DFT results

According to r²SCAN+rVV10 shifted to the HSE06 gap, Cs2K2CdSb2 in R-3m has an index of refraction at 589 nm for light polarized perpendicular to the c-axis of 2.65 and a c-axis refractive index at 589 nm of 4.09.

At the r²SCAN+rVV10 shifted to the HSE06 gap level, LiInSn2Cl6 in R3 shows an index of refraction at 589 nm for light polarized perpendicular to the c-axis of 2.18 and a c-axis refractive index at 589 nm of 2.21.